AlInN2 (space group Cm) | DFT (PBE) | density: 5.398 g/cm3 | nearest-neighbor distance averaged over all atoms: 1.970 angstrom | a: 5.807 angstrom | b-axis lattice constant: 10.02 angstrom | cell parameter along the c axis: 5.387 angstrom | angle between the a and c axes of the conventional cell: 90.00 degrees
ordered Ga0.5Al0.5Sb0.25As0.75 (space group R3m) | PET-MAD-S 1.6 (machine-learned potential) (remark: doubtful: the cell is unstable against strain in DFT) | C44: 33.12 GPa | polycrystalline Poisson's ratio ν (Hill average): 0.253 | Vickers hardness HV from an empirical formula: 5.562 GPa | polycrystalline longitudinal elastic wave velocity vl: 4.917 km/s | polycrystalline transverse sound velocity: 2.828 km/s | Debye temperature (elastic): 322.7 K